DFT results

Formula & Space group & Case & Theory & Remark & Result & measured \\
\hline
tetragonal SrZrO3 & #140 & under 3 GPa pressure & MN15-L & - & calculated direct gap Eg,dir 4.549 eV & - \\
Ga5Al2As5Sb2 & R3m & +1.5% uniaxial strain along [0001] & HSE06 & - & calculated direct gap Eg,dir 0.321 eV & - \\
SrAgAs & P63/mmc & - & rSCAN & doubtful: the gap is so narrow that the bands may be crossed or inverted & calculated direct gap Eg,dir 0.059 eV & - \\
Pb2SrCaSe4 & #10 & - & rMGGAC & - & calculated direct gap Eg,dir 2.231 eV & - \\
rock-salt GaN & - & +1.5% equibiaxial strain in (110) & HSE06 & - & calculated direct gap Eg,dir 3.778 eV; strain energy per atom 7.392 meV/atom; average in-plane stress (tensile positive) 8.309 GPa & unstrained GaN (P63mc): band gap = 3.45 eV (298 K, direct) \\
Cd3Be3S2Se4 & P3m1 & - & HSE06 & - & calculated direct gap Eg,dir 2.084 eV; directionally averaged hole effective mass (harmonic mean) 0.556 m_0 & - \\
Cu2SiSe3 & Cc & - & N12-SX & - & calculated direct gap Eg,dir 1.455 eV & - \\
pseudowollastonite-type SrSiO3 & - & +2.4% [010] uniaxial strain, lateral dimensions fixed & HSE06 & - & calculated direct gap Eg,dir 6.377 eV & - \\